{"formula": "Pa2Tl3NaTe6", "sg": "C2/m, no. 12", "xc": "r2SCAN+rVV10", "maximum sphere-projected spin moment [μB]": 1.04}
{"formula": "CoLa2Sb4", "sg": "P-4m2, no. 115", "xc": "r2SCAN+rVV10", "maximum sphere-projected spin moment [μB]": 1.64}
{"formula": "CrMn2Se4", "sg": "P-1, no. 2", "xc": "r²SCAN", "maximum sphere-projected spin moment [μB]": 3.99}
{"formula": "Na3Bi2NpS6", "sg": "C2/m", "xc": "r²SCAN", "maximum sphere-projected spin moment [μB]": 3.66}
{"formula": "Bi3O10As2", "sg": "P-1, no. 2", "xc": "r²SCAN", "maximum sphere-projected spin moment [μB]": 0.71}
{"formula": "VAl2S4", "sg": "C2/m, no. 12", "xc": "r²SCAN", "maximum sphere-projected spin moment [μB]": 2.31}
{"formula": "SnY5", "sg": "Cmmm, no. 65", "xc": "r²SCAN", "maximum sphere-projected spin moment [μB]": 0.48}
{"formula": "Ga2CrTi3C2", "sg": "P3m1, no. 156", "xc": "r²SCAN", "maximum sphere-projected spin moment [μB]": 1.61}
{"formula": "OsAcRa2O6", "sg": "Fm-3m, no. 225", "xc": "r²SCAN", "maximum sphere-projected spin moment [μB]": 1.37}
{"formula": "CoSeO3·H2O", "sg": "P21/c, no. 14", "xc": "r2SCAN+U+rVV10", "maximum sphere-projected spin moment [μB]": 2.60, "E(best non-AM order) − E(best AM order) [meV per magnetic atom]": -0.1}
{"formula": "LiCo2O4", "sg": "P2/m", "xc": "r2SCAN+U", "maximum sphere-projected spin moment [μB]": 1.02}
{"formula": "Cu2Ca3O4Cl2", "sg": "I4/mmm, no. 139", "xc": "r2SCAN+U", "maximum sphere-projected spin moment [μB]": 0.57}
{"formula": "InNiLa3S7", "sg": "P63, no. 173", "xc": "r²SCAN", "maximum sphere-projected spin moment [μB]": 1.41, "average spin splitting in the highest 1 eV of occupied states [eV]": 0.015, "average spin splitting in the lowest 1 eV of unoccupied states [eV]": 0.006, "E(best non-AM order) − E(best AM order) [meV per magnetic atom]": 0.0}
{"formula": "VTa3S6", "sg": "P6322, no. 182", "xc": "r²SCAN", "maximum sphere-projected spin moment [μB]": 1.84, "E(best non-AM order) − E(best AM order) [meV per magnetic atom]": -3.2}
{"formula": "FeKF3", "sg": "Cmmm, no. 65", "xc": "r2SCAN+U", "maximum sphere-projected spin moment [μB]": 3.46, "experimental value": "FeKF3 (perovskite, Pm-3m): ordered moment = 4.4 μB (for Fe, neutron diffraction)"}
{"formula": "OsTl2Br4Cl2", "sg": "C2/m, no. 12", "xc": "r2SCAN+rVV10", "maximum sphere-projected spin moment [μB]": 1.13}